Simulation summary

compound	space group	method	calculated energy band gap [eV]
Au<sub>5</sub>Si	P-62m	HISS+SOC	0.00